DFT results

Q: What does r²SCAN give for Mo segregated at the Σ9 (114)[1-10] symmetric tilt grain boundary in fcc Ir (solute on the Ir site 2.9 Å away from the interface plane, boundary area of 1.25 nm² per solute atom) (remark: this method missed its lab check)?
A: The E_seg vs. substitutional solute in bulk Ir (E_seg < 0: segregation favored) is 0.03 eV.